DFT results

We ran transition-state theory on r2SCAN+rVV10 (no better than guessing on published processes) on the initial uptake of tetrakis(tert-butoxo)hafnium with no inhibitor on Cu(111) versus a-HfO2, both bare (p_precursor = 10 Pa) (remark: this method missed its lab check on sticking probabilities; first steps on ideal surfaces, not a film's selectivity; one patch of a glass that a learned potential made; this approach missed its lab check on selectivity; uptake on bare HfO2 may be too high) and found that its log10(r(Cu(111))/r(bare HfO2)) at 150 °C is 0.0 and its log10(r(Cu(111))/r(bare HfO2)) at 250 °C is -1.0.